HSE06 predicts that GaNbO4 (space group I-4, tetragonal) (on the lattice of GaVO4) has a calculated bandgap energy of 6.43 eV.
HSE06 predicts that ScCu2Ga (space group P4/mmm, tetragonal) has a calculated bandgap energy of 0.00 eV.
HSE06 gives Mg3HgS2SeTe (space group Cm) a calculated bandgap energy of 1.60 eV.
TASK predicts that YAgOS (space group R-3m, rhombohedral) has a calculated bandgap energy of 1.99 eV.
r2SCAN predicts that Y2Au2Ga (space group Cmmm, orthorhombic) has a calculated bandgap energy of 0.00 eV.
HISS predicts that Mo2NiRh (space group Cmmm, orthorhombic) has a calculated bandgap energy of 0.00 eV.
HSE06 predicts that Ag2H6P2IBr (space group Pm) has a calculated bandgap energy of 3.45 eV.
HSE06 gives CsSnF3 (space group R3c, rhombohedral) a calculated bandgap energy of 4.81 eV.
mBJ predicts that Mg2ZrO4 (space group C2/m, monoclinic) has a calculated bandgap energy of 5.33 eV.
HSE06 predicts that NbRu2Al (space group Fm-3m, cubic) (+1% biaxial strain in the (001) plane) (remark: doubtful) has a calculated bandgap energy of 0.26 eV.
PBEsol gives Ba3ZnCdSb4 (space group Cm, monoclinic) a calculated bandgap energy of 0.00 eV.
GW (G₀W₀@HSE06) predicts that CdHgC4N4Se3S (space group P1) has a calculated bandgap energy of 4.48 eV.